Simulation summary

With HSE06 on r2SCAN geometries, we obtain for an In atom (bonded to 5 O; 3.84 Å from the defect) at an O vacancy holding one H (charge -1; as H on metal; the missing O was bonded to 1 In and 2 Ga; nearest metals Ga at 1.5 Å, Zn at 1.6 Å, Zn at 2.3 Å, Ga at 2.5 Å and Ga at 3.0 Å) in amorphous InGaZnO4 (remark: such values missed their lab check, which had only other elements; a learned potential made the glass; metals trap two of the electrons, and in HSE06 such forms are almost never as stable as charge +1; the sign means little, as η is near 1) a quadrupole coupling C_Q of ¹¹⁵In of -137 MHz.

With HSE06 on r2SCAN geometries, we obtain for an In atom (bonded to 5 O; 3.65 Å from the defect) at an O vacancy holding one H (charge +1; as H on metal; the missing O was bonded to 3 In; nearest metals In at 2.3 Å, In at 2.7 Å, In at 2.8 Å, In at 2.8 Å and In at 3.6 Å) in amorphous In2O3 (remark: such values missed their lab check, which had only other elements; a learned potential made the glass) a quadrupole coupling C_Q of ¹¹⁵In of 194 MHz.

With r2SCAN meta-GGA, we obtain for an In atom (neighbours O at 2.13, 2.15, 2.18, 2.19 and 2.46 Å; H at 1.86 Å; nearest metal Zn at 3.10 Å; 1.86 Å from the defect) at interstitial H (charge -1; as H on metal; nearest metals In at 1.9 Å, In at 1.9 Å, In at 3.1 Å, Zn at 3.1 Å and Zn at 3.2 Å) in In-Zn-O in the amorphous phase (In:Zn at. ratio 1:2) (remark: such values missed their lab check, which had only other elements; a learned potential made the glass; usually not the lowest form at this charge) a quadrupole coupling C_Q of ¹¹⁵In of 205 MHz and a field-gradient asymmetry η of 0.28.

Calculations on an In atom (bonded to 6 O; 2.70 Å from the defect) at interstitial H (charge +1; as a hydroxyl; nearest metals Ga at 2.4 Å, In at 2.7 Å, Ga at 3.0 Å, Ga at 3.0 Å and In at 3.1 Å) in In-Ga-O in the amorphous phase (In:Ga at. ratio 1:1) with r2SCAN meta-GGA (remark: such values missed their lab check, which had only other elements; a learned potential made the glass) yield a quadrupole coupling C_Q of ¹¹⁵In of -207 MHz and a field-gradient asymmetry η of 0.88.

Calculations on an In atom (bonded to 5 O; 3.00 Å from the defect) at interstitial H (charge -1; as H on metal; nearest metals In at 1.8 Å, In at 2.0 Å, Ga at 2.8 Å, In at 3.0 Å and Ga at 3.7 Å) in In-Ga-O in the amorphous phase (In:Ga at. ratio 3:1) with HSE06 on r2SCAN geometries (remark: such values missed their lab check, which had only other elements; a learned potential made the glass; usually not the lowest form at this charge) yield a quadrupole coupling C_Q of ¹¹⁵In of 321 MHz.

Calculations on an In atom (bonded to 6 O; to 5 O without the defect; 3.74 Å from the defect) at an O vacancy (charge +2; the missing O was bonded to 4 In; nearest metals In at 2.1 Å, In at 2.3 Å, In at 2.7 Å, In at 2.9 Å and In at 3.2 Å) in amorphous 10:1:1 indium-gallium-zinc oxide with r2SCAN meta-GGA (remark: such values missed their lab check, which had only other elements; a learned potential made the glass) yield a quadrupole coupling C_Q of ¹¹⁵In of -317 MHz and a field-gradient asymmetry η of 0.67.

With r2SCAN with semicore states, we obtain for an In atom (bonded to 5 O at 2.04 to 2.28 Å) in amorphous 2:2:1 indium-gallium-zinc oxide (quenched structure 2, no defects) (remark: such values missed their lab check, which had only other elements; a learned potential made the glass) a quadrupole coupling C_Q of ¹¹⁵In of -169 MHz.

Calculations on an In atom (bonded to 6 O; 3.75 Å from the defect) at an O vacancy holding two H (charge 0; as two H on metals; the missing O was bonded to 3 In and 1 Ga; nearest metals Ga at 1.9 Å, In at 2.2 Å, In at 2.3 Å, In at 2.5 Å and In at 3.4 Å) in amorphous In-Ga oxide (In:Ga = 2:1) with r2SCAN meta-GGA (remark: such values missed their lab check, which had only other elements; a learned potential made the glass) yield a quadrupole coupling C_Q of ¹¹⁵In of 127 MHz and a field-gradient asymmetry η of 0.15.